{"formula": "ordered InTe0.5Se2.5", "sg": "R3m", "xc": "r2SCAN+rVV10", "theoretical band gap Eg [eV]": 0.3}